First-principles data

Formula; Space group; Case; Functional; Result
CaGe2P2; R-3m; -0.8% biaxial strain in the (0001) plane; GGA-PBEsol; "DOS near E_F (about ±0.2 eV) 0.098 states/eV per atom; elastic strain energy 1.341 meV/atom; half-trace of the in-plane stress tensor (compression negative) -1.247 GPa"
BaAu; Pnma; -; DFT-LDA; DOS near E_F (about ±0.2 eV) 0.621 states/eV per atom
Ni₃C (nickel carbide); P6₃22; +2.25% equibiaxial strain in (10-10), other strain components zero; r²SCAN+rVV10; DOS near E_F (about ±0.2 eV) 0.631 states/eV per atom
RuAl₃; P6₃/mmc; -1% (11-20) biaxial strain; vdW-DF3-opt2; DOS near E_F (about ±0.2 eV) 0.264 states/eV per atom